First-principles data

With r²SCAN, we obtain for ordered Mg7Ga0.5Al0.5 (Amm2) a L* of 96, a colour parameter a* of 0.00, a b* coordinate in CIELAB colour space of 0.00 and a C* (CIELAB color) of 0.00.